HSE06 (partly with r²SCAN force constants) + T-matrix and Boltzmann transport predicts that a Ti(C) center in β-carborundum (q = +1, S = 1/2, Ti displaced into an interstitial-vacancy-like configuration, defect density 1e20 cm⁻³, without electron-phonon scattering) (remark: the same calculation in r2SCAN missed its lab check on dopants that give free carriers; the defect's scattering is probably a little low; leaves out scattering by the defect's spin or reorientation; from a small supercell, whose images affect the defect strongly) has an average phonon-defect relaxation rate 1/τ at 2 THz, force-constant change only of 0.42 ns⁻¹, an average phonon-defect relaxation rate 1/τ at 3 THz, force-constant change only of 2.6 ns⁻¹, an average phonon-defect relaxation rate 1/τ at 4 THz, force-constant change only of 12 ns⁻¹, an average phonon-defect relaxation rate 1/τ at 6 THz, force-constant change only of 180 ns⁻¹, an average phonon-defect relaxation rate 1/τ at 8 THz, force-constant change only of 240 ns⁻¹ and an average phonon-defect relaxation rate 1/τ at 12 THz, force-constant change only of 170 ns⁻¹. r²SCAN + T-matrix and Boltzmann transport gives a Zr(Ga) center in cubic gallium monoarsenide (neutral charge state, 1 unpaired electron, defect concentration 1 × 10²⁰ cm⁻³) (remark: this method missed its lab check; leaves out scattering by the defect's spin or reorientation) an average phonon-defect relaxation rate 1/τ at 0.5 THz, force-constant change only of 90 ns⁻¹, an average phonon-defect relaxation rate 1/τ at 1 THz, force-constant change only of 57 ns⁻¹, an average phonon-defect relaxation rate 1/τ at 1.5 THz, force-constant change only of 54 ns⁻¹, an average phonon-defect relaxation rate 1/τ at 2 THz, force-constant change only of 100 ns⁻¹, an average phonon-defect relaxation rate 1/τ at 3 THz, force-constant change only of 52 ns⁻¹ and an average phonon-defect relaxation rate 1/τ at 4 THz, force-constant change only of 4.8 ns⁻¹. PBEsol (partly with r²SCAN force constants) + T-matrix and Boltzmann transport gives a Sb(In) center in IGZO [R3m, rhombohedral] (ordered approximant, net defect charge +2 e, 1×10²⁶ defects/m³, e-ph scattering omitted) (remark: the same calculation in r2SCAN missed its lab check on dopants that give free carriers; the defect's scattering is probably a little low; the real, disordered material conducts heat much less well) an average phonon-defect relaxation rate 1/τ at 0.5 THz, force-constant change only of 0.015 ns⁻¹, an average phonon-defect relaxation rate 1/τ at 1 THz, force-constant change only of 0.22 ns⁻¹, an average phonon-defect relaxation rate 1/τ at 1.5 THz, force-constant change only of 1.0 ns⁻¹ and an average phonon-defect relaxation rate 1/τ at 2 THz, force-constant change only of 3.8 ns⁻¹. HSE06 (partly with r²SCAN force constants) + T-matrix and Boltzmann transport gives interstitial As in MgO [Fm-3m] (charge -1, no free-carrier scattering, 1e20 defects/cm³) (remark: the same calculation in r2SCAN missed its lab check on dopants that give free carriers; the defect's scattering is probably a little low) an average phonon-defect relaxation rate 1/τ at 2 THz, force-constant change only of 33 ns⁻¹, an average phonon-defect relaxation rate 1/τ at 3 THz, force-constant change only of 420 ns⁻¹, an average phonon-defect relaxation rate 1/τ at 4 THz, force-constant change only of 570 ns⁻¹, an average phonon-defect relaxation rate 1/τ at 6 THz, force-constant change only of 350 ns⁻¹, an average phonon-defect relaxation rate 1/τ at 8 THz, force-constant change only of 250 ns⁻¹ and an average phonon-defect relaxation rate 1/τ at 12 THz, force-constant change only of 350 ns⁻¹. r²SCAN + T-matrix and Boltzmann transport gives a C(Al) center in α-aluminum(III) oxide (q = -1, defect density 1×10²⁰ cm⁻³, without phonon-carrier scattering) (remark: this method missed its lab check on dopants that give free carriers; the defect's scattering is probably a little low) an average phonon-defect relaxation rate 1/τ at 2 THz, force-constant change only of 0.87 ns⁻¹, an average phonon-defect relaxation rate 1/τ at 3 THz, force-constant change only of 5.0 ns⁻¹, an average phonon-defect relaxation rate 1/τ at 4 THz, force-constant change only of 23 ns⁻¹, an average phonon-defect relaxation rate 1/τ at 6 THz, force-constant change only of 230 ns⁻¹, an average phonon-defect relaxation rate 1/τ at 8 THz, force-constant change only of 170 ns⁻¹ and an average phonon-defect relaxation rate 1/τ at 12 THz, force-constant change only of 190 ns⁻¹. HSE06 (partly with r²SCAN force constants) + T-matrix and Boltzmann transport predicts that an Au(Ge) center in zinc blende Ge0.5Si0.5 (ordered approximant, net defect charge +1 e, 1×10²⁶ defects/m³, e-ph scattering omitted) (remark: the same calculation in r2SCAN missed its lab check on dopants that give free carriers; rough, as its electronic state depends on the k-points; the real, disordered material conducts heat much less well; rough, as an atom is too loosely held to be harmonic; the force constants are rough) has an average phonon-defect relaxation rate 1/τ at 0.5 THz, force-constant change only of 34 ns⁻¹, an average phonon-defect relaxation rate 1/τ at 1 THz, force-constant change only of 170 ns⁻¹, an average phonon-defect relaxation rate 1/τ at 1.5 THz, force-constant change only of 59 ns⁻¹, an average phonon-defect relaxation rate 1/τ at 2 THz, force-constant change only of 44 ns⁻¹, an average phonon-defect relaxation rate 1/τ at 3 THz, force-constant change only of 92 ns⁻¹ and an average phonon-defect relaxation rate 1/τ at 4 THz, force-constant change only of 90 ns⁻¹.